DFT results

a free-standing (-111) film of 6 cation layers cut from monoclinic (P21/c) HfO2, 2×1 cell, bare, doped with 1 Si for Hf per 87 Å² cell, dopants in the middle layers by one-shot HSE06 on r²SCAN+rVV10 orbitals and geometries (remark: not checked against measurements) => solution energy (taking up α-cristobalite and giving off monoclinic HfO2) 2.408 eV per Si